Simulation summary

quartz-type germanium(IV) oxide, Hf dopant on a Ge site complexed with a P dopant on a Ge site, charge 0, spin 1/2, about C1 symmetry, nucleus: Ge with 3 O at 1.77 to 1.79 Å, with the most spin by PBEsol on HSE06 geometries (remark: this charge is never the stable one) -> ⁷³Ge NQCC (eQV_zz/h) 1.66 MHz, spin density integrated over the atom's Voronoi cell 0.453 electrons